Simulation summary

[r²SCAN+rVV10] hexagonal LaHBr₂ (#194): unsigned quadrupole coupling constant (QCC) of H = 0.027 MHz, highest H NQR frequency = 0.020 MHz, electric field gradient Vzz at Br = 1.90 ×10²¹ V/m², Br quadrupolar asymmetry parameter ηQ = 0.00, unsigned quadrupole coupling constant (QCC) of Br = 14.2 MHz, highest Br NQR frequency = 7.08 MHz
[r²SCAN] tetragonal ScTi₂Ta (#123): ⟨V_Bader⟩(Sc) = 14.7 Å^3, ⟨V_Bader⟩(Ti) = 17.8 Å^3, ⟨V_Bader⟩(Ta) = 27.6 Å^3
[r²SCAN+rVV10 shifted to the HSE06 gap] rhombohedral Ga₇Se₁₀ (#155): refractive index perpendicular to the c axis at 589 nm = 2.76, refractive index nc at 589 nm = 2.81
[r²SCAN+rVV10] K2NaInCl4 (P2/m): computed E_gap = 3.30 eV